DD-PBE0 on HSE06 geometries predicts that a Cu atom occupying a Si lattice site in alpha-quartz SiO2 (charge 0, spin 3/2, about C2 symmetry, nucleus: O with 1 Si at 1.63 Å and 1 Cu at 1.78 Å, 1.78 Å from the atom with the most spin, mean of 2 alike) has an isotropic ¹⁷O hyperfine coupling a of -22.7 MHz, an axial ¹⁷O hyperfine coupling b (A∥ = a + 2b) of -17.3 MHz, a quadrupole coupling eQVzz/h of ¹⁷O of -7.30 MHz and a net spin on the atom (in its Voronoi cell) of 0.406 electrons.